{"formula": "oxidation of the Si-H bond in the SiGe cluster model Si(GeH3)(SiH3)2-H by aqueous peracetic acid", "case": "microsolvated by 3 additional waters, 1 mol/L etchant, concerted oxidation", "xc": "LC-ωPBE-D3(BJ)/SMD//B3LYP-D4", "remark": "this method missed its lab check", "free-energy barrier relative to infinitely separated reactants, Si-O forms, H-O forms, Si-H breaks, O-O breaks, H transfer, 25 °C [kJ/mol]": 162.6}